Calculated properties

| Formula | Symmetry | Functional | Average volume per atom [Å³ per atom] |
|---|---|---|---|
| Sb₂TeCl | R-3m | r²SCAN+rVV10 | 32 |